bare Si(001) slab with the (2×1) reconstruction, band of the symmetric stretch of H bonded to two Si (one mode per cell) at the reacting site after the step Si2H6(g) → Si2H5* + H* (at the two atoms of one dimer (bare Si and bare Si)), lateral cell size 2.4 nm² by rev-vdW-DF2 (remark: not checked against measurements; the product may have lower forms) → integrated IR absorption intensity per cell, polarised along the surface normal 14 km/mol
hydroxylated α-cristobalite SiO₂(101) (single silanols, 4.9 OH/nm²), band of the antisymmetric Hf-O stretch of OH bonded to Hf (one mode per cell) at the reacting site before the step Hf-O-H* + SiH3(NiPr2) → Hf-O-SiH3* + HNiPr2 (earlier: HfCl4 binds at O-H and loses Cl as HCl, then H2O replaces the grafted group's Cl with OH, releasing HCl (three times)), lateral cell size 1.6 nm² by r2SCAN+rVV10 (remark: not checked against measurements; less sure, as it couples to atoms that were held) → integrated IR absorption intensity per cell, polarised along the surface normal 0.8 km/mol